Calculated properties

AlB2-type MnB₂ by LDA (remark: not the ground state) -> net spin moment 0.61 μB per atom [measured: saturation moment per atom = 0.0633 μB (AlB2 type)]
MnB₄ in Immm, no. 71 by r2SCAN -> net spin moment 0.13 μB per atom
FePtNi₁₄ in Amm2, no. 38, -2.25% biaxial strain in (100), no Poisson relaxation by r2SCAN -> net spin moment 0.86 μB per atom
RbCoBiCl₆ in P312, no. 149, in the ferromagnetic phase by SCAN -> net spin moment 0.33 μB per atom
ordered Zr₀.₅Ti₀.₅MnCo in Pc, no. 7 by PBEsol -> net spin moment 0.23 μB per atom
Co₂Cu₇ in P3̄1m, no. 162 by r2SCAN+rVV10 -> net spin moment 0.37 μB per atom
CoPt₇ in Fm3̄m, no. 225, AFM stacking of FM (001) layers by TM (remark: doubtful) -> net spin moment 0.00 μB per atom
Pd₃CoPtNi₇ in Pmm2, no. 25 by vdW-DF-cx -> net spin moment 0.66 μB per atom